Computed values

[r²SCAN] SrLaAlO4 (space group I4mm), at 300 K: cutoff frequency for 50% of the phonon heat transport in 100 nm grains = 109 1/cm, cutoff frequency for 90% of the phonon heat transport in 100 nm grains = 454 1/cm
[r²SCAN] AuInS₂ (space group R-3m, rhombohedral), at 600 K: cutoff frequency for 50% of the phonon heat transport in 100 nm grains = 46 1/cm, cutoff frequency for 90% of the phonon heat transport in 100 nm grains = 132 1/cm